Simulation summary

Calculations on the reaction Zn(SCH3)* + F* + CH3SH(g) → Zn(SCH3)2* + HF(g) at a top Zn atom (originally bonded to 4 F and 1 O) on fluorinated (10-10)-oriented wurtzite ZnO, fluorine areal density 11.9×10¹⁴ cm⁻² (simulation cell with a 1.34 nm² cross-section parallel to the surface) with HSE06-D3(BJ)//r2SCAN+rVV10 (remark: not checked against measurements; the surface is metastable, as it has a lower form) yield a reaction energy of the ligand's uptake of -0.39 eV. With ωB97M-V//r2SCAN+rVV10, we obtain for the reaction Al(acac)* + F* + Sn(acac)2(g) → Al(acac)2* + SnF(acac)(g) at the added Al atom (originally bonded to 5 F) on α-AlF3(01-12) with one added AlF3 unit (1.92 nm² cell) (remark: not checked against measurements; a state may be metastable) a reaction energy of the ligand's uptake of -0.79 eV.